First-principles data

## Mg16NiTi15O48 in R3
r²SCAN results
bulk modulus: 178 GPa

## tetragonal LiSiBO$_{4}$ in I-4, tetragonal
r²SCAN results
shear modulus of elasticity: 77 GPa
Young's modulus: 184 GPa

## monoclinic KGe$_{3}$As$_{3}$ in C2/m, monoclinic
r²SCAN+rVV10 results
density: 4.34 g/cm³
signed distance to the hull of all other phases (positive above): 34 meV atom⁻¹
cohesive energy of the solid: 3.41 eV per atom

## tetragonal FeHf$_{5}$Sb$_{2}$ in I4/mcm, tetragonal
r²SCAN results
calculated electronic band gap: 0.00 eV

## NdGeC6 in P6/mmm
r²SCAN+D4 results
ΔE$_{f}$: -0.17 eV per atom

## cubic Sc$_{2}$HgF$_{6}$ in Fd-3m, cubic, H interstitial (H$_{i}$)
the study of a defect (r²SCAN+rVV10, against HSE06's band edges) results
ΔE$_{f}$ of the defect at midgap under optimal growth conditions for its formation: 1.81 eV

## tetragonal ordered Hg$_{0.4}$Cd$_{0.6}$Te$_{0.2}$S$_{0.8}$ in I-4m2, tetragonal
r²SCAN+rVV10 results
density: 6.13 g/cm³
signed distance to the hull of all other phases (positive above): 31 meV atom⁻¹
cohesive energy of the solid: 2.55 eV per atom

## Rh2Ge3Te3 in R-3, interstitial H
the study of a defect (r²SCAN, against HSE06's band edges) results
ΔE$_{f}$ of the defect at midgap under optimal growth conditions for its formation: 1.13 eV

## tetragonal InCuPt$_{2}$(2 1 2) surface in P4/mmm, tetragonal
r²SCAN results
E$_{vac}$ − E$_{F}$: 4.73 eV

## triclinic Mn$_{8}$GdSr$_{7}$Se$_{8}$O$_{48}$ in P1, triclinic
r²SCAN+U results
remark: the magnetic order is undecided
net spin moment: 0.19 μ_B/atom

## Pt5Cu in I4/mmm
r²SCAN results
mean atomic volume: 14.7 Å3/atom

## triclinic Sn$_{16}$Cd$_{7}$Mg$_{8}$GeP$_{32}$ in P1, triclinic
HSEsol results
calculated electronic band gap: 1.53 eV

## F6 In1 Sc1 in No. 148
r²SCAN0 results
mean atomic volume: 15.9 Å3/atom

## SrPbAlTaO6 in F-43m
r²SCAN results
mean atomic volume: 11.9 Å3/atom

## trigonal CdTe$_{3}$ in P-3m1, trigonal
r²SCAN+D4 results
mean atomic volume: 34.0 Å3/atom

## Cu2Mg13O16 in C2/m
r²SCAN+U+rVV10 results
shear modulus of elasticity: 96 GPa
Young's modulus: 235 GPa

## tetragonal Pt$_{4}$Tc in I4/m, tetragonal
r²SCAN results
mean atomic volume: 15.1 Å3/atom

## TiWN4H2 in Pm, (001) surface
r²SCAN+rVV10 results
surface energy σ: 0.52 J/m2

## monoclinic CoCrB$_{8}$ in P2/m, monoclinic
r²SCAN results
bulk modulus: 263 GPa

## triclinic (H$_{3}$O)$_{8}$NiSn$_{3}$(Cl$_{2}$)Cl$_{22}$·32H$_{2}$O in P1, triclinic
HSE results
calculated electronic band gap: 2.85 eV

## monoclinic In$_{23}$MnAs$_{7}$TeSe$_{24}$ in Cm, monoclinic
r²SCAN+rVV10 results
density: 5.30 g/cm³
signed distance to the hull of all other phases (positive above): 26 meV atom⁻¹
cohesive energy of the solid: 3.31 eV per atom

## beta-sulfur trioxide(1 0 0) surface
r²SCAN results
surface energy σ: 0.03 J/m2

## cubic ZnCo$_{3}$B in Pm-3m, cubic
r²SCAN results
maximum atomic magnetic moment μ$_{max}$: 1.47 μ_B
magnetization: 0.90 T
spin polarization ratio at the Fermi energy (absolute value): 1 %
min(E$_{non}$-FM) − E$_{FM}$: 17.8 meV per magnetic atom

## W3MoN6 in P63/mcm
GGA-PBEsol results
ΔE$_{f}$: -0.56 eV per atom